## Si: the Si(001) surface with 1 Al and 2 O added, structure 96a708
PBEsol results
total energy change from the initial state: -2.00 eV